Simulation summary

Calculations on Hf_Zr in a-Zr41Si11N48 (mean over sites) with PBEsol on r²SCAN geometries (remark: not checked against measurements; a learned potential made the glass; sites were chosen for an easy hop of the host's atom) yield a vacancy binding energy, Eb, with a neighbouring Zr vacancy (positive if attractive) of 0.00 eV, a migration barrier into a neighboring Zr vacancy of 2.20 eV and a vacancy-hop activation energy relative to Zr self-diffusion (migration barrier difference minus binding energy) of 0.17 eV.